First-principles data

r2SCAN meta-GGA run on polar orthorhombic (Pca21) HfO2, (101) thin film, -1% biaxial misfit strain, collective polarization reversal with O²⁻ moving across the cation layers, via space group Pbcm (remark: the same calculation in r2SCAN+rVV10 missed its lab check; real films switch at far lower fields) finished: intrinsic coercive field for forward switching, from the steepest slope of the energy path = 17.8 MV/cm, intrinsic coercive field from the maximum slope of the switching path, backward = 17.8 MV/cm
r²SCAN+rVV10 run on amorphous HfSiO4, one H2 molecule, at one cell's bottleneck, in a ring of 3 Hf, 4 Si and 7 O atoms, centred 1.95 Å from the nearest atom of the undisturbed glass, closest contact H to O 2.09 Å, at the transition state (remark: a learned potential made the glass) finished: net Bader charge on the molecule = -0.01 e, intramolecular bond distance = 0.737 angstrom, maximum host-atom displacement = 0.37 angstrom, strain energy of the glass network = 0.27 eV
LAK on r²SCAN geometries run on glassy InGaZnO4, O atom (bonded to 1 In, 1 Ga and 2 Zn at 1.85 to 2.23 Å), non-defective cell, melt-quench realization 4 (remark: such values missed their lab check; a learned potential made the glass) finished: ¹⁷O quadrupolar coupling constant C_Q = 2.19 MHz
r2SCAN meta-GGA run on MnP-type NiSi (011) twin boundary with P in place of Ni, GB solute coverage = 1.51 atoms nm⁻² (remark: not checked against measurements) finished: segregation energy at the most favorable site relative to the corresponding bulk NiSi site, negative if segregating = -0.43 eV
a mean-field microkinetic model on RPBE//rev-vdW-DF2 (worse than guessing on published processes) run on thermal ALD of RhAl on Al/Rh-terminated RhAl(110) using RhH(PF3)4, AlCl3 and H2 in sequence, doses: 10 Pa for 2 s then 100 Pa for 10 s then 100 Pa for 10 s, with 5 s purges (remark: this model missed its lab check; growth from the precursor alone may be false; no growth of RhAl; that may be false, as this functional puts deposition too far uphill) finished: net areal density of Al atoms added per cycle at 100 °C = 0.00 atoms/nm², net areal density of Rh atoms added per cycle at 100 °C = 0.00 atoms/nm², net areal density of Al atoms added per cycle at 200 °C = 0.00 atoms/nm², net areal density of Rh atoms added per cycle at 200 °C = 0.00 atoms/nm², net areal density of Al atoms added per cycle at 300 °C = 0.00 atoms/nm², net areal density of Rh atoms added per cycle at 300 °C = 0.00 atoms/nm²
r²SCAN+rVV10 run on Mo_6 supported on CH3-passivated Si(111), every top-layer Si atom capped by a single CH3 (remark: this method missed its lab check; reactions weren't searched for, so a lower one may exist) finished: energy of the surface-bond-breaking configuration relative to the lowest-energy intact configuration = -0.58 eV
transition-state theory on r²SCAN+rVV10 run on clean (0001) facet of Ru, reaction HfCp(NMe2)3 → C11H22HfN3* + H* (by C-H scission; HfCp(NMe2)3 = (cyclopentadienyl)tris(dimethylamido)hafnium) at a full inhibitor layer of trichloro(propyl)silane (bound by Si(nPr)Cl3 → SiC3H7Cl* + 2 Cl*; 1.3 per nm²), less one molecule per cell,, 1.57 nm² supercell, gas pressure 10 Pa (remark: not checked against measurements; the inhibitors move aside, over an unknown barrier; with estimated vibrations) finished: log10 of the site-normalized net reaction rate in s⁻¹ at 150 °C, with competing channels neglected = 4.1, log10 of the site-normalized net reaction rate in s⁻¹ at 250 °C, with competing channels neglected = 4.1, log10 of the site-normalized net reaction rate in s⁻¹ at 350 °C, with competing channels neglected = 4.0
PBE0-D3(BJ)//ωB97X-D3(BJ) run on gas-phase dissociation ZrCl3(acac) → ZrCl2(acac) + Cl, acac: acetylacetonato (remark: not checked against measurements) finished: ΔE_diss(0 K) = 4.10 eV
rev-vdW-DF2//r²SCAN+rVV10 run on clean silicon (001) surface with a 2×1 reconstruction, reaction S (adatom) + Si (top layer) → S (top layer) + Si (adatom) (an adatom's exchange into the top layer), 2.36 nm² supercell (remark: not checked against measurements; a bare dimer is flat rather than buckled in some state) finished: reaction energy (ΔE_rxn) = 0.90 eV, reaction energy for forming the product at the most favorable site found = 0.54 eV
HSE06 hybrid DFT run on oxygen vacancy with incorporated nitrogen near the interface of amorphous SiO2 on amorphous InGaZnO4, model 2, 1.7 Å from interface 1 on the amorphous SiO2 side (remark: one site in one model; this method missed its lab check) finished: +2/+1 trap level above the valence band edge of amorphous InGaZnO4 = 0.96 eV, +1/0 trap level above the valence band edge of amorphous InGaZnO4 = 1.45 eV, 0/-1 trap level above the valence band edge of amorphous InGaZnO4 = 2.48 eV
r²SCAN on r²SCAN+rVV10 geometries run on clean (10-10) surface of AlN, C atom (in C3H9Si; bonded to 3 H and Si; one of 2 alike) of the adsorbed product of the step SiMe3(NMe2) → SiMe3* + NMe2*, adsorption density 1.08 nm⁻² (remark: the product may have lower forms) finished: ground-state QTAIM charge of C = -0.74 e, final-state Bader charge of C, including the core-hole charge = -1.43 e, gain in QTAIM electron population of the adsorbate due to the core hole (exaggerates the charge transfer) = 0.15, full span of initial-state C 1s XPS shifts within the set of like atoms (highest − lowest) = 0.13 eV
scalar-relativistic r²SCAN run on an isolated pair of neutral Ar and Re atoms, lowest electronic state found, relative to the separate atoms (remark: not checked against measurements; lacks spin-orbit coupling, which matters here) finished: pair potential V(r) at r = 2.8 Å = 0.326 eV, pair potential V(r) at r = 3 Å = 0.194 eV, pair potential V(r) at r = 3.25 Å = 0.099 eV, pair potential V(r) at r = 3.5 Å = 0.046 eV
r²SCAN on HSE06 geometries run on α-quartz SiO2, vacancy–Sn defect pair (VO–SnSi), charge -1, spin 1/2, about C1 symmetry, nucleus: O with 2 Si at 1.61 to 1.63 Å, 3.76 Å from the atom with the most spin finished: e²qQ/h for ¹⁷O = -4.50 MHz, Voronoi atomic spin population ρ = 0.059 electrons
HISS run on substitutional F at the O site in a-InGaZnO with In:Ga:Zn = 3:2:1, O site, original bond lengths Ga–O 1.88 Å, Zn–O 1.98 Å, In–O 2.36 and 2.58 Å, EF at the CBM, referenced to ½F2 and ½O2 (remark: a learned potential made the glass; not checked against measurements; one site in one model) finished: energy of formation for charge state +1 = -0.53 eV
r2SCAN meta-GGA run on β-Si3N4, O–C defect pair (O_i–C_Si), charge -2, C1 symmetry, atom: the defect's O, with 1 C as neighbours (remark: further local modes may be missing) finished: maximum eigenvalue of the atom's 3×3 on-site Hessian block (all other atoms frozen) = 72.7 eV/Å², on-site IFC (intermediate axis, other atoms fixed) = 15.1 eV/Å², self-force constant along the softest principal axis with the rest of the lattice frozen = 4.76 eV/Å²
r²SCAN+rVV10 run on coincidence interface of B20 CoSi(001) with Ti(0001), 6:15 lattice match, 0° rotation, strains of 3.4% and -0.5% in Ti (remark: the same calculation in r2SCAN missed its lab check; an idealized interface; the partner is strained, as a thick film wouldn't be; the partner has distorted; the interface was relaxed in a higher electronic state; its electronic or magnetic state is unsure) finished: work of adhesion = 4.40 J/m^2